Calculated properties

interstitial hydrogen near the interface between amorphous La₂O₃ and the underlying amorphous HfO₂, site in a-La₂O₃ at 6.3 Å from interface no. 2, bound to 1 O in the +1 state and to 4 La in the -1 state by HSE06 (remark: one site in one model; a metastable level; the H stays a proton, with its electrons on the stack's own atoms; its depth differs with its charge; this method missed its lab check; includes rebonding) -> vertical charge transition level above the VBM of amorphous La₂O₃ (charge -1 → 0) -0.16 eV, E_relax after vertical transition (-1 → 0) 2.40 eV, configuration coordinate displacement ΔQ for the 0/-1 transition 16.9 amu^½ Å